First-principles data

Compound	Symmetry	measured	Method	E_f [eV per atom]
Lu2Pd2Pb	P4/mbm	-	DFT (PBE)	-0.80
cubic BaFeO3	Pm-3m	-	r2SCAN+U	-2.16
Cu2Mn3O8	C2/m	-	DFT (r2SCAN)	-1.60
LuHfFe4	F-43m	-	DFT (r2SCAN)	-0.16
FeScO2(OH)2	Fdd2	-	r2SCAN+U	-2.15
CuAlSi2P4	I-42m	-	r2SCAN+rVV10	-0.37
CrI2	C2/m	formation enthalpy = -158.2 kJ/mol (monoclinic, 298 K)	r2SCAN+rVV10	-0.59
Cs2Co3Se4	Ibam	-	r2SCAN+rVV10	-0.74
IrVO4	Cmcm	-	DFT (r2SCAN)	-1.76
BaMgBiF	P4/nmm	-	hybrid DFT (HSE06)	-2.02
Ni2Te	Cmcm	-	r2SCAN+rVV10	-0.07
CaTi2Ga4	I4/mmm	-	DFT (r2SCAN)	-0.49
Pt3Ga2Al3	R-3m	-	DFT (r2SCAN)	-0.88
Zr2AlSi	Amm2	-	DFT (r2SCAN)	-0.78
CoBr2	I-42d	CoBr2 (P-3m1): formation enthalpy = -52.8 kcal/mol, or -0.763 eV/atom (298 K)	r2SCAN+U	-0.68
TlAg3O3	Pbcm	-	DFT (r2SCAN)	-0.36
AuIn3	Pm-3m	-	DFT (r2SCAN)	-0.22
SrAs2O6	P-31m	-	hybrid DFT (HSE06)	-1.82
BiHfTaO6	Pna2_1	-	DFT (r2SCAN)	-2.85
CsAlO2	Fd-3m	-	DFT (PBE)	-2.49
LuIn	P4/mmm	-	DFT (r2SCAN)	-0.50
(C2H4O)(Br2)	P-1	-	r2SCAN+D4	-0.28
Si2B2O7	C2	-	DFT (r2SCAN)	-2.79
Hf3Ni3Pb2Bi	Imm2	-	DFT (r2SCAN)	-0.37